calcium dihydride [Fm-3m], input cell of Pbcn symmetry by DFT-LDA → total energy with respect to the rutile-type structure -124.0 meV per atom
dibismuth tetroxide [I41/amd] by MACE-MPA-0 (machine-learned potential) → total energy with respect to the rutile-type structure 13.14 meV per atom
tantalum(IV) oxide [I41/amd] by WC (remark: doubtful: it includes the strain energy of another functional's geometry) → total energy with respect to the rutile-type structure 4.36 meV per atom